Relaxed structures from a DFT study of a free-standing (-101) film of 8 cation layers cut from monoclinic (P21/c) ZrO2; with 3 NH3 taken up on each face per 35 Å² cell

They can include metastable forms, forms that only their symmetry keeps from distorting, and reference structures, such as a clean host or a free molecule. Many lattices were held, and may come from another functional. Learned potentials proposed many of the starting structures, and made any amorphous part.

A film (18 H, 6 N, 32 O and 16 Zr atoms), relaxed in r2SCAN+rVV10:
72
Lattice="5.2336 0 0 0 6.7597 0 0 0 34.5" pbc="T T F"
H 1.946 2.301 6.996
H 4.155 3.028 7.465
H 2.544 1.009 7.868
N 1.885 1.799 7.875
H 0.964 1.382 7.958
H 4.075 4.471 8.295
H 1.773 5.082 8.276
N 4.102 3.441 8.39
O 3.825 6.235 8.663
H 4.564 0.079 8.816
H 4.98 3.236 8.86
N 1.608 4.773 9.23
H 0.628 4.966 9.418
Zr 2.455 2.797 10.065
O 1.385 0.906 10.232
O 3.884 1.377 10.512
Zr 2.842 6.249 10.572
O 3.614 4.255 11.01
O 0.952 3.13 11.388
Zr 0.219 1.143 11.96
O 1.29 5.887 12.125
O 3.983 6.363 12.404
Zr 5.016 4.406 12.542
O 4.347 2.475 13.137
O 1.742 1.329 13.371
Zr 2.387 6.143 14.003
O 1.342 4.155 14.145
O 3.878 4.634 14.384
Zr 2.832 2.643 14.521
O 3.485 0.688 15.162
O 0.86 6.339 15.355
Zr 0.213 4.38 15.99
O 1.263 2.393 16.134
O 3.959 2.873 16.372
Zr 5.009 0.89 16.524
O 4.365 5.688 17.162
O 1.748 4.583 17.339
Zr 2.392 2.621 17.976
O 1.342 0.639 18.129
O 3.879 1.118 18.366
Zr 2.829 5.893 18.511
O 3.475 3.932 19.144
O 0.867 2.824 19.338
Zr 0.212 0.869 19.979
O 1.259 5.638 20.116
O 3.956 6.117 20.355
Zr 5.001 4.128 20.496
O 4.356 2.183 21.129
O 1.726 1.037 21.365
Zr 2.395 5.866 21.958
O 1.363 3.909 22.097
O 3.902 4.385 22.375
Zr 2.831 2.37 22.54
O 3.568 0.382 23.108
O 0.995 6.017 23.492
Zr 0.22 4.024 23.928
O 1.263 2.136 23.99
O 3.998 2.607 24.268
Zr 5.067 0.715 24.434
H 3.236 5.309 25.075
N 4.216 5.5 25.266
H 2.359 0.277 25.655
H 1.937 3.431 25.685
O 1.2 4.036 25.839
N 1.476 0.07 26.115
H 4.377 5.188 26.22
H 1.449 5.798 26.207
H 3.57 2.128 26.538
N 4.49 1.711 26.625
H 5.149 2.501 26.632
H 1.52 0.479 27.042
H 4.549 1.21 27.504

A film (18 H, 6 N, 32 O and 16 Zr atoms), relaxed in r2SCAN+rVV10:
72
Lattice="5.2336 0 0 0 6.7597 0 0 0 35.4" pbc="T T F"
H 1.957 2.289 6.991
H 4.164 3.012 7.475
H 2.552 0.997 7.865
H 0.97 1.365 7.944
N 1.89 1.785 7.868
H 4.08 4.456 8.302
H 1.781 5.068 8.267
N 4.103 3.426 8.398
O 3.831 6.222 8.667
H 4.568 0.066 8.824
H 4.975 3.217 8.877
N 1.608 4.761 9.22
H 0.627 4.959 9.399
Zr 2.446 2.784 10.062
O 1.375 0.893 10.225
O 3.873 1.365 10.512
Zr 2.832 6.236 10.568
O 3.598 4.241 11.015
O 0.936 3.119 11.377
Zr 0.209 1.131 11.956
O 1.279 5.877 12.119
O 3.974 6.352 12.402
Zr 5.008 4.395 12.539
O 4.347 2.462 13.144
O 1.742 1.321 13.358
Zr 2.379 6.134 13.999
O 1.335 4.147 14.136
O 3.869 4.623 14.383
Zr 2.82 2.634 14.517
O 3.462 0.675 15.171
O 0.834 6.334 15.334
Zr 0.201 4.371 15.982
O 1.249 2.389 16.121
O 3.947 2.865 16.371
Zr 5.003 0.884 16.517
O 4.376 5.675 17.174
O 1.765 4.582 17.301
Zr 2.382 2.615 17.967
O 1.335 0.64 18.108
O 3.865 1.112 18.358
Zr 2.812 5.89 18.489
O 3.421 3.92 19.175
O 0.801 2.835 19.276
Zr 0.195 0.878 19.966
O 1.238 5.637 20.074
O 3.952 6.108 20.342
Zr 4.992 4.111 20.488
O 4.388 2.172 21.181
O 1.783 1.081 21.251
Zr 2.387 5.868 21.878
O 1.343 3.919 22.079
O 3.871 4.375 22.38
Zr 2.774 2.378 22.559
O 3.422 0.395 23.128
O 0.854 6.098 23.22
Zr 0.151 4.099 23.908
O 1.202 2.142 23.977
Zr 5.008 0.639 24.316
O 3.977 2.613 24.337
O 4.637 5.537 25.232
H 2.556 3.468 25.38
H 2.673 5.08 25.377
N 1.987 4.317 25.456
H 1.55 4.367 26.371
N 0.36 1.175 26.599
H 1.376 1.159 26.586
H 4.579 4.603 26.789
H 0.074 2.1 26.952
H 0.043 0.453 27.237
N 4.62 3.946 27.597
H 3.659 3.687 27.796
H 4.944 4.462 28.409

A film (18 H, 6 N, 32 O and 16 Zr atoms), relaxed in r2SCAN+rVV10:
72
Lattice="5.2336 0 0 0 6.7597 0 0 0 36.3" pbc="T T F"
H 2.254 5.799 6.998
H 0.976 6.584 7.613
N 1.935 6.316 7.811
H 2.578 3.05 8.174
H 2.625 1.403 8.455
H 1.888 5.657 8.617
N 2.902 2.329 8.809
H 3.918 2.355 8.822
H 4.089 5.893 9.039
H 5.096 0.029 10.032
H 5.21 5.177 10.031
N 4.525 5.94 9.955
O 1.941 4.721 10.174
O 1.279 0.885 11.064
Zr 2.308 2.857 11.09
O 3.736 1.357 11.43
Zr 2.685 6.159 11.497
O 3.38 4.158 12.194
O 0.714 3.103 12.268
Zr 0.074 1.119 12.845
O 1.17 5.884 13.021
O 3.877 6.339 13.326
Zr 4.923 4.39 13.523
O 1.698 1.328 14.211
O 4.327 2.414 14.161
Zr 2.294 6.145 14.912
O 1.256 4.152 15.053
O 3.772 4.621 15.328
Zr 2.727 2.619 15.432
O 3.322 0.659 16.136
O 0.705 6.343 16.207
Zr 0.111 4.371 16.906
O 1.16 2.392 17.03
O 3.866 2.859 17.294
Zr 4.918 0.886 17.429
O 4.321 5.673 18.117
O 1.704 4.592 18.189
Zr 2.302 2.618 18.875
O 1.25 0.646 19.01
O 3.777 1.113 19.275
Zr 2.727 5.895 19.399
O 3.322 3.922 20.098
O 0.703 2.845 20.166
Zr 0.111 0.884 20.872
O 1.155 5.645 20.976
O 3.873 6.113 21.251
Zr 4.911 4.119 21.391
O 1.714 1.094 22.139
O 4.32 2.176 22.097
Zr 2.307 5.876 22.781
O 1.261 3.928 22.978
O 3.785 4.381 23.283
Zr 2.69 2.387 23.458
O 3.325 0.403 24.041
O 0.753 6.112 24.098
Zr 0.068 4.108 24.805
O 1.121 2.153 24.874
Zr 4.926 0.65 25.212
O 3.897 2.622 25.239
O 4.563 5.548 26.129
H 2.486 3.489 26.265
N 1.913 4.337 26.339
H 2.597 5.1 26.262
H 1.477 4.386 27.255
N 0.308 1.181 27.487
H 1.324 1.168 27.456
H 4.512 4.61 27.683
H 0.027 2.106 27.842
H 0.003 0.459 28.13
N 4.561 3.948 28.487
H 3.603 3.676 28.682
H 4.876 4.464 29.302

A film (18 H, 6 N, 32 O and 16 Zr atoms), relaxed in r2SCAN+rVV10:
72
Lattice="5.2336 0 0 0 6.7597 0 0 0 35.8" pbc="T T F"
H 0.08 2.896 7.006
H 0.37 1.462 7.699
N 0.27 2.452 7.899
H 4.643 2.539 8.452
H 2.053 2.599 8.777
H 3.949 5.663 9.124
H 3.524 0.514 9.375
O 2.832 2.472 9.355
H 1.623 4.917 9.574
N 3.948 6.431 9.787
H 4.911 6.685 10.016
N 1.573 4.797 10.581
H 0.582 4.768 10.816
Zr 2.487 2.806 11.35
O 1.388 0.935 11.478
O 3.889 1.333 11.814
Zr 2.811 6.266 11.884
O 3.744 4.307 12.132
O 0.999 3.121 12.735
Zr 0.224 1.16 13.219
O 1.307 5.901 13.395
O 3.979 6.344 13.701
Zr 5.017 4.403 13.811
O 4.286 2.498 14.355
O 1.707 1.32 14.692
Zr 2.39 6.15 15.3
O 1.334 4.165 15.43
O 3.88 4.628 15.67
Zr 2.824 2.648 15.803
O 3.511 0.7 16.424
O 0.88 6.338 16.671
Zr 0.209 4.384 17.279
O 1.262 2.399 17.424
O 3.953 2.875 17.656
Zr 5.01 0.896 17.813
O 4.346 5.695 18.435
O 1.733 4.582 18.644
Zr 2.391 2.625 19.267
O 1.34 0.643 19.421
O 3.881 1.122 19.653
Zr 2.827 5.896 19.799
O 3.485 3.937 20.425
O 0.874 2.824 20.639
Zr 0.212 0.872 21.271
O 1.259 5.641 21.408
O 3.954 6.12 21.643
Zr 5.002 4.131 21.787
O 4.348 2.187 22.413
O 1.718 1.037 22.665
Zr 2.396 5.868 23.25
O 1.363 3.911 23.391
O 3.905 4.388 23.665
Zr 2.832 2.371 23.833
O 3.577 0.385 24.393
O 1.005 6.017 24.794
Zr 0.221 4.027 25.223
O 1.268 2.142 25.289
O 4 2.608 25.556
Zr 5.07 0.718 25.727
H 3.23 5.319 26.351
N 4.208 5.505 26.553
H 2.359 0.268 26.97
H 1.919 3.432 26.999
O 1.179 4.034 27.146
N 1.47 0.067 27.42
H 4.358 5.189 27.507
H 1.435 5.796 27.511
H 3.562 2.124 27.825
N 4.484 1.712 27.914
H 5.14 2.506 27.922
H 1.506 0.476 28.347
H 4.543 1.212 28.794
